Computed values

Compound; Symmetry; Case; Theory; Remark; Result
ordered Hf₀.₅Ti₀.₅CuGe₂; P4mm; -; r²SCAN; -; electronic DOS in a window of about ±0.4 eV centered on the Fermi energy 0.391 states/eV per atom
Ta2WB6; R-3m; -; LDA; -; "electronic DOS in a window of about ±0.4 eV centered on the Fermi energy 0.363 states/eV per atom; mixing enthalpy with respect to P6/mmm TaB₂ and P6/mmm WB₂ 1.622 meV/atom"
IrAg2Zn5; C2/m; neutral Ir vacancy, 32-atom cell; r²SCAN; -; electronic DOS in a window of about ±0.4 eV centered on the Fermi energy 0.278 states/eV per atom
TiMo2Ge6; C222; -; HSE06; -; electronic DOS in a window of about ±0.4 eV centered on the Fermi energy 0.247 states/eV per atom
Ca2Rh2SiGeN2; P21/m; -; r2SCAN+D3(BJ); -; electronic DOS in a window of about ±0.4 eV centered on the Fermi energy 0.192 states/eV per atom
Pt4Se7Te; P3m1; Cl substituting for Se (site 1 of 7), 1 in 21; rev-vdW-DF2; -; electronic DOS in a window of about ±0.4 eV centered on the Fermi energy 0.359 states/eV per atom
Ba₂MoO₄; I4/mmm; -; SOGGA; -; electronic DOS in a window of about ±0.4 eV centered on the Fermi energy 0.401 states/eV per atom
IrRhZnAl; F-43m; -; GGA-PBEsol; -; electronic DOS in a window of about ±0.4 eV centered on the Fermi energy 0.303 states/eV per atom
MgIrPtZn; F4̄3m; -; HSE06; -; electronic DOS in a window of about ±0.4 eV centered on the Fermi energy 0.232 states/eV per atom
ordered Sn₀.₁Si₀.₄Ge₀.₅; R3m; neutral germanium monovacancy (V_Ge) (site 2 of 5), 30-atom cell; r²SCAN; -; electronic DOS in a window of about ±0.4 eV centered on the Fermi energy 0.186 states/eV per atom
Hf2NbTe6; -; neutral Te vacancy (next to 1 Hf and 2 Nb) in a sheet, 27-atom cell; optB88-vdW; -; electronic DOS in a window of about ±0.4 eV centered on the Fermi energy 0.432 states/eV per atom
Cu₁₂Al₃Sn; P6̄m2; -; GGA-PBEsol; -; electronic DOS in a window of about ±0.4 eV centered on the Fermi energy 0.288 states/eV per atom
DyNi₄Cd; F4̄3m; yttrium at the dysprosium position (Y_Dy), 1 in 4; HSE12s; not the ground state; "electronic DOS in a window of about ±0.4 eV centered on the Fermi energy 0.380 states/eV per atom; spin polarization near E_F -17.98 %; total spin moment per cell 28.75 μ_B; largest atomic spin magnetic moment 4.944 μ_B"
Fe₄AlSi₃; P4/mmm; neutral iron monovacancy (V_Fe), 32-atom cell; LDA; -; electronic DOS in a window of about ±0.4 eV centered on the Fermi energy 0.598 states/eV per atom
CaAu₂Al; Pnma; indium at the aluminum position (In_Al), 1 in 8; r²SCAN; -; electronic DOS in a window of about ±0.4 eV centered on the Fermi energy 0.325 states/eV per atom
La₂Rh₄InSn₃; P4̄m2; neutral indium self-interstitial (Inᵢ), 30-atom cell; MS1; -; electronic DOS in a window of about ±0.4 eV centered on the Fermi energy 0.550 states/eV per atom
NbMoSn₂S₈; Pmm2; neutral molybdenum-on-tin antisite defect (Mo_Sn) (site 1 of 2), 24-atom cell; r2SCAN+rVV10; -; electronic DOS in a window of about ±0.4 eV centered on the Fermi energy 0.429 states/eV per atom
Ta₅AlSi₂; Fmmm; tin at the aluminum position (Sn_Al), 1 in 4; r²SCAN; -; electronic DOS in a window of about ±0.4 eV centered on the Fermi energy 0.273 states/eV per atom
BaCa₃Pd; Pm3̄m; -; GGA-PBEsol; -; electronic DOS in a window of about ±0.4 eV centered on the Fermi energy 0.894 states/eV per atom
La₂IrAu₃Ga₄; P4̄m2; neutral gold monovacancy (V_Au) (5-fold site), 30-atom cell; BEEF-vdW; -; electronic DOS in a window of about ±0.4 eV centered on the Fermi energy 0.636 states/eV per atom
Pt2NiAgCu8; P2/m; neutral Cu vacancy (site 3 of 5), 24-atom cell; r2SCAN+SOC; -; electronic DOS in a window of about ±0.4 eV centered on the Fermi energy 0.594 states/eV per atom
ordered Ge₁.₅Si₁.₅C₂; Imm2; indium at the germanium position (In_Ge) (site 1 of 3), 1 in 15; GGA-PBEsol; doubtful: it relaxed to a cell whose proportions differ from the given one's by over 8%; electronic DOS in a window of about ±0.4 eV centered on the Fermi energy 0.128 states/eV per atom
Nb2Cr3Al; R-3m; In substituting for Al, 1 in 4; HSE06; -; electronic DOS in a window of about ±0.4 eV centered on the Fermi energy 0.440 states/eV per atom
TiAl3; I4/mmm; -; v2-sregTM; -; electronic DOS in a window of about ±0.4 eV centered on the Fermi energy 0.378 states/eV per atom
Ag2CuSnSe4; I-42m; -; GGA-PBEsol; -; electronic DOS in a window of about ±0.4 eV centered on the Fermi energy 0.465 states/eV per atom
TaIr₃; R3̄m; -; HSE06; -; electronic DOS in a window of about ±0.4 eV centered on the Fermi energy 0.286 states/eV per atom
Cr₂Fe; Fmmm; -; GGA-PBEsol; -; "electronic DOS in a window of about ±0.4 eV centered on the Fermi energy 0.923 states/eV per atom; spin polarization near E_F 10.55 %; largest atomic spin magnetic moment 1.929 μ_B"
TiMoCu; P4/nmm; neutral titanium-on-copper antisite defect (Ti_Cu), 24-atom cell; vdW-DF3-opt1; -; electronic DOS in a window of about ±0.4 eV centered on the Fermi energy 0.804 states/eV per atom
Ge₆SiC; R3m; -; LAK; -; electronic DOS in a window of about ±0.4 eV centered on the Fermi energy 0.057 states/eV per atom
Hf₃Zr₃TiN₇; I4mm; carbon at the nitrogen position (C_N) (site 5 of 7), 7.14% C; r²SCAN; -; electronic DOS in a window of about ±0.4 eV centered on the Fermi energy 0.327 states/eV per atom
Ti2AlC MAX phase; P63/mmc; Bi substituting for Ti, 1 in 16; MS1; -; electronic DOS in a window of about ±0.4 eV centered on the Fermi energy 0.387 states/eV per atom
In3AlAsSb3; P3m1; Sn substituting for Al, 1 in 4; LDA; -; electronic DOS in a window of about ±0.4 eV centered on the Fermi energy 0.111 states/eV per atom